Calculated properties

DFT-r2SCAN run on NbPt6In in P4/mmm, tetragonal, substitutional Ta impurity at the Nb site (Ta_Nb), 1-in-4 replacement finished: substitution energy = -0.28 eV
HSE12s run on BaPdMnGa in Cm finished: density of states within about 0.4 eV of the Fermi level = 0.424 states/eV per atom, spin polarisation near the Fermi level = 11.42 %, largest spin moment on one atom = 4.518 μB